Computed values

formula  case  method  remark  shortest Si–O bond [Å]  max. Si-O bond distance [Å]  r(Si_surf–C_ads) [Å]
α-SiO$_{2}$(0001) (quartz) with 9.7 geminal Si–OH groups per nm²  surface Si atom (bonded to 3 O, and to C of the adsorbate; 1.0 Å below the adsorbate-free surface's top heavy atom) beside reacted CF2 (turned into CHF2O (with OH from the slab, on Si)), 0.70 nm⁻² coverage  r2SCAN+rVV10  other products may be lower  1.61  1.62  1.91